{"compound": "W3P2N", "space_group": "P-62c, no. 190", "method": "r²SCAN", "density [g/cm³]": 13.16, "mean distance to the nearest neighbour [Å]": 2.371, "lattice constant a [Å]": 5.425, "lattice constant c [Å]": 6.214, "mean distance from N to its 6 nearest neighbours [Å]": 2.357, "mean distance from P to its 6 nearest neighbours [Å]": 2.399}
{"compound": "Ir4BiSb3Se4", "space_group": "R3, no. 146", "method": "HSE", "density [g/cm³]": 11.46, "mean distance to the nearest neighbour [Å]": 2.560, "lattice constant a [Å]": 8.820, "lattice constant c [Å]": 10.70, "mean distance from Bi to its 4 nearest neighbours [Å]": 2.668, "mean distance from Sb to its 4 nearest neighbours [Å]": 2.610}
{"compound": "Ba2BiSb3O8", "space_group": "Cm, no. 8", "method": "rev-vdW-DF2", "density [g/cm³]": 5.674, "mean distance to the nearest neighbour [Å]": 2.100, "lattice constant a [Å]": 19.75, "lattice constant b [Å]": 4.318, "lattice constant c [Å]": 6.782, "β of the conventional cell [°]": 98.71}
{"compound": "Cs2CaZn2SeS3", "space_group": "Cm", "method": "HSE", "density [g/cm³]": 4.049, "mean distance to the nearest neighbour [Å]": 2.666, "lattice constant a [Å]": 15.83, "lattice constant b [Å]": 4.097, "lattice constant c [Å]": 8.154, "β of the conventional cell [°]": 108.4}
{"compound": "Sc4Co3RuC8", "space_group": "I-42m, no. 121", "method": "r²SCAN", "density [g/cm³]": 5.517, "mean distance to the nearest neighbour [Å]": 1.760, "lattice constant a [Å]": 4.797, "lattice constant c [Å]": 14.49, "mean distance from Ru to its 4 nearest neighbours [Å]": 2.071, "mean distance from Co to its 4 nearest neighbours [Å]": 2.015}
{"compound": "Pt3TiNi2Al9", "space_group": "R3, no. 146", "method": "r²SCAN", "density [g/cm³]": 7.006, "mean distance to the nearest neighbour [Å]": 2.487, "lattice constant a [Å]": 7.315, "lattice constant c [Å]": 15.24, "mean distance from Ni to its 11 nearest neighbours [Å]": 2.648, "mean distance from Ti to its 11 nearest neighbours [Å]": 2.697}
{"compound": "LuSb5TeO12", "space_group": "P1, no. 1", "method": "HSE06+D3", "density [g/cm³]": 6.427, "mean distance to the nearest neighbour [Å]": 1.965, "lattice constant a [Å]": 6.484, "lattice constant b [Å]": 6.897, "lattice constant c [Å]": 6.993, "mean distance from Sb to its 3 nearest neighbours [Å]": 2.015}
{"compound": "ordered Si0.5Ge0.5C2N4", "space_group": "P-43m, no. 215", "method": "HSE", "density [g/cm³]": 1.415, "mean distance to the nearest neighbour [Å]": 1.273, "lattice constant a [Å]": 6.740, "mean distance from Si to its 4 nearest neighbours [Å]": 1.674}
{"compound": "Ba2AuS2Cl", "space_group": "C2/m, no. 12", "method": "GGA-PBEsol", "remark": "doubtful: the cells may differ in a second way, such as a distortion that only some of them made, so their differences needn't come from the stated change", "density [g/cm³]": 4.856, "mean distance from Cl to its 12 nearest neighbours [Å]": 3.484}
{"compound": "ordered Sc2Te0.75Se2.25", "space_group": "C2, no. 5", "method": "HSE", "density [g/cm³]": 4.705, "mean distance to the nearest neighbour [Å]": 2.709, "lattice constant a [Å]": 11.11, "lattice constant b [Å]": 7.867, "lattice constant c [Å]": 12.94, "β of the conventional cell [°]": 114.9}
{"compound": "ordered CdSn0.25Ge0.75As2", "space_group": "C2, no. 5", "method": "r²SCAN", "density [g/cm³]": 5.511, "mean distance to the nearest neighbour [Å]": 2.506, "lattice constant a [Å]": 8.524, "lattice constant b [Å]": 11.48, "lattice constant c [Å]": 8.534, "β of the conventional cell [°]": 90.00}
{"compound": "Sc3Ag2RhGe3", "space_group": "Amm2, no. 38", "method": "r²SCAN", "density [g/cm³]": 6.985, "mean distance to the nearest neighbour [Å]": 2.632, "lattice constant a [Å]": 3.962, "lattice constant b [Å]": 12.01, "lattice constant c [Å]": 6.708, "mean distance from Rh to its 12 nearest neighbours [Å]": 2.882}
{"compound": "Be2Sn2P2BiSb", "space_group": "P1", "method": "HSE", "density [g/cm³]": 5.625, "mean distance to the nearest neighbour [Å]": 2.352, "mean distance from Bi to its 2 nearest neighbours [Å]": 2.538, "mean distance from Sb to its 2 nearest neighbours [Å]": 2.472}
{"compound": "Hg2SrZnO4", "space_group": "P2/m, no. 10", "method": "HSE", "density [g/cm³]": 7.666, "mean distance to the nearest neighbour [Å]": 2.040, "mean distance from Zn to its 6 nearest neighbours [Å]": 2.218, "mean distance from Sr to its 6 nearest neighbours [Å]": 2.467}
{"compound": "Ga6Al4As3NP6", "space_group": "C2", "method": "r²SCAN", "density [g/cm³]": 3.985, "mean distance to the nearest neighbour [Å]": 2.277, "lattice constant a [Å]": 5.428, "lattice constant b [Å]": 26.90, "lattice constant c [Å]": 5.426, "β of the conventional cell [°]": 90.09}
{"compound": "CdInGaSiAs4", "space_group": "I-4", "method": "HSE", "density [g/cm³]": 5.255, "mean distance to the nearest neighbour [Å]": 2.445, "lattice constant a [Å]": 5.903, "lattice constant c [Å]": 11.33, "mean distance from In to its 4 nearest neighbours [Å]": 2.634, "mean distance from Ga to its 4 nearest neighbours [Å]": 2.467}
{"compound": "ordered BaCu2Te0.25Se1.75", "space_group": "Pm, no. 6", "method": "GGA-PBEsol", "density [g/cm³]": 6.769, "mean distance to the nearest neighbour [Å]": 2.589, "lattice constant a [Å]": 9.467, "lattice constant b [Å]": 4.183, "lattice constant c [Å]": 10.77, "β of the conventional cell [°]": 90.20}
{"compound": "Pd3AgHg3", "space_group": "C2/m, no. 12", "method": "r²SCAN", "density [g/cm³]": 13.78, "mean distance to the nearest neighbour [Å]": 2.841, "lattice constant a [Å]": 4.791, "lattice constant b [Å]": 22.11, "lattice constant c [Å]": 4.777, "β of the conventional cell [°]": 101.4}
{"compound": "ordered Cd0.125Hg0.125Zn0.75Te0.125Se0.875", "space_group": "Cm, no. 8", "method": "r²SCAN", "density [g/cm³]": 5.752, "mean distance to the nearest neighbour [Å]": 2.491, "lattice constant a [Å]": 28.18, "lattice constant b [Å]": 4.119, "lattice constant c [Å]": 7.123, "β of the conventional cell [°]": 104.6}
{"compound": "ordered BaIn0.5Ga0.5Bi", "space_group": "Pm, no. 6", "method": "r²SCAN", "density [g/cm³]": 6.747, "mean distance to the nearest neighbour [Å]": 3.101, "mean distance from Ga to its 6 nearest neighbours [Å]": 3.148, "mean distance from In to its 6 nearest neighbours [Å]": 3.258}
{"compound": "Ni6CoPt", "space_group": "P-6m2, no. 187", "method": "r²SCAN", "density [g/cm³]": 11.16, "mean distance to the nearest neighbour [Å]": 2.488, "lattice constant a [Å]": 5.034, "lattice constant c [Å]": 4.108, "mean distance from Pt to its 12 nearest neighbours [Å]": 2.527, "mean distance from Co to its 12 nearest neighbours [Å]": 2.514}
{"compound": "ZrFeOs2B2", "space_group": "Cmmm, no. 65", "method": "GGA-PBEsol", "density [g/cm³]": 12.74, "mean distance to the nearest neighbour [Å]": 2.244, "lattice constant a [Å]": 5.439, "lattice constant b [Å]": 8.829, "lattice constant c [Å]": 2.981, "mean distance from Fe to its 4 nearest neighbours [Å]": 2.045}
{"compound": "Y2GaAu", "space_group": "Amm2", "method": "GGA-PBEsol", "density [g/cm³]": 8.008, "mean distance to the nearest neighbour [Å]": 2.908, "mean distance from Ga to its 2 nearest neighbours [Å]": 2.817, "mean distance from Au to its 2 nearest neighbours [Å]": 2.817}
{"compound": "Sc3Hf3Ti2N8", "space_group": "R-3m, no. 166", "method": "r²SCAN", "density [g/cm³]": 8.270, "mean distance to the nearest neighbour [Å]": 2.217, "lattice constant a [Å]": 6.294, "lattice constant c [Å]": 15.42, "mean distance from Hf to its 6 nearest neighbours [Å]": 2.209, "mean distance from Ti to its 6 nearest neighbours [Å]": 2.225}